Computed values

Ni7Cu2 [C2/m, monoclinic] was studied in PBEsol+SOC, where its density of states within about 0.2 eV of the Fermi level equals 1.504 states/eV per atom, its largest spin moment on one atom equals 0.523 μB and its largest orbital moment on one atom, in size equals 0.049 μB.

Within LDA, AgCu3 [C2/m, monoclinic] (-1.2% isotropic strain within the (001) plane) is found to have a calculated band gap of 0.00 eV.

MgZrPd2 [Cmmm, orthorhombic] was studied in revTPSS (remark: doubtful: it includes the strain energy of another functional's geometry), where its energy of formation equals -0.62 eV/atom.

Within PET-OMat-S (machine-learned potential), FeCo3B4 [Pm, monoclinic] (remark: without LO-TO splitting) is found to have a top optical phonon of 704 cm-1.